| Compound | Space group | Functional | Difference between the lowest direct and fundamental band gaps (E_dir − Eg) in DD-r2SCANH [eV] |
|---|---|---|---|
| As4K2SiZn3 | C222, no. 21 | DD-r2SCANH with spin-orbit coupling | 0.01 |